[GGA-PBEsol] ordered K0.5Na0.5TaO3 (space group Amm2), tin atom occupying a tantalum lattice site, 1 in 6 (remark: doubtful): total magnetic moment per cell = 0.435 μB, maximum atom-resolved spin moment = 0.037 μB
[MS1] SbSeCl, iodine atom occupying a chlorine lattice site in a sheet, 1 in 12 (remark: doubtful): VBM depth below vacuum = 5.9 eV
[vdW-DF-cx] Al2IrTi (space group I-4m2), (100) facet, 7.8 Å film: work function = 4.0 eV
[r²SCAN] Zr2Hf3CN4 (space group C2/m), neutral carbon antisite on the nitrogen site (next to 6 Hf), 30-atom cell, from the pure elements (remark: doubtful: it includes the strain energy of another functional's geometry): formation enthalpy = 1.2 eV
[r²SCAN] Ba4B2N4O (space group Cmce), germanium atom occupying a boron lattice site, 1 in 8: total magnetic moment per cell = 1 μB, maximum atom-resolved spin moment = 0.245 μB
[mBEEF] GaNi14Cr (space group P4/mmm): D(E) averaged from about 0.4 eV below to about 0.4 eV above EF = 1.016 states/eV per atom, spin polarization ratio near the Fermi energy = -42.26 %, maximum atom-resolved spin moment = 2.969 μB
[HSE06] ordered Sr0.5Ca0.5SnTe2 (space group P2/m), germanium atom occupying a tin lattice site (site 1 of 2), 1 in 8: computed largest gap near EF = 1.589 eV, computed E_gap (HOMO-LUMO) = 1.589 eV
[MACE-MPA-0 (machine-learned potential)] Si7Ge3Sn4 (space group P1), neutral Si vacancy (site 7 of 7), 28-atom cell, from the pure elements (remark: doubtful: a label or description may not fit the structure that was computed): formation enthalpy = 0.3 eV
[r2SCAN+rVV10] SrTiF5 (space group C2/c), Pb substituting for Ti, 1 in 4 (remark: doubtful: it includes the strain energy of another functional's geometry): substitution energy E_sub = 3.6 eV
[RS-DDH] TiAg2Li2S4 (space group I-42m), antimony atom occupying a titanium lattice site, 1 in 4 (remark: doubtful): computed largest gap near EF = 1.283 eV
[MS0] Rh3Ru (space group I4/mmm), neutral ruthenium monovacancy, 32-atom cell: D(E) averaged from about 0.4 eV below to about 0.4 eV above EF = 1.135 states/eV per atom
[GGA-PBEsol] ordered Ge0.4Si0.6C (space group Imm2), neutral carbon antisite on the germanium site (next to 2 C), 50-atom cell, from the pure elements: formation enthalpy = 0.3 eV
[PET-OMat-S (machine-learned potential)] Ni2InTiO6 (space group R3): aggregate shear-wave velocity VS = 2.225 km s⁻¹, θD from the mean sound velocity = 339.5 K
[HSE06] NiPd2VGe2 (space group P-4m2), (001) facet, 6.6 Å film: net spin moment = 0.5 μB/atom
[HSEsol] ZnLi4N2 (space group R-3m), (11-20) facet, 9.0 Å film: computed Eg (direct) = 2.266 eV
[v2-sregTM] AlPt4Sc2Ge (space group Amm2), (010) facet, 8.8 Å film: work function = 4.1 eV
[LDA] Ru3Nb (space group I4/mmm), (100) facet, 5.8 Å film (remark: doubtful: it includes the strain energy of another functional's geometry): surface energy γ = 3.3 J/m2
[HSE06] AcCsTe2 (space group R-3m), (11-20) facet, 9.7 Å film: VBM depth below vacuum = 4.7 eV
[HSE06] orthorhombic BeSiN2 (space group Pna21), Mo substituting for Si, 1 in 8: computed largest gap near EF = 2.591 eV, computed E_gap (HOMO-LUMO) = 2.591 eV, total magnetic moment per cell = 2 μB
[r2SCAN+rVV10] Mn4WNb5 (space group P4/mmm), (110) facet, 6.5 Å film: D(E) averaged from about 0.2 eV below to about 0.2 eV above EF = 0.677 states/eV per atom, spin polarization ratio near the Fermi energy = -23.46 %, maximum atom-resolved spin moment = 3.297 μB
[PET-OMAD-S (machine-learned potential)] MgTi2Mo (space group P4/mmm): bulk modulus B0 = 88 GPa
[r2SCAN+D3(BJ)] AgPt2Mo9 (space group P2/m): D(E) averaged from about 0.4 eV below to about 0.4 eV above EF = 0.731 states/eV per atom
[r²SCAN] ScNiSn (space group F-43m), (110) surface, 6.5 Å film: work function = 3.9 eV
[PBEsol+DMFT] Pt4RhV5 (space group P4/mmm), (110) facet, 3.8 Å film: maximum dynamically screened moment of a d shell in the paramagnetic state = 0.817 μB, largest equal-time local magnetic moment of any d shell = 2.099 μB, quasiparticle mass enhancement 1/Z = 1.629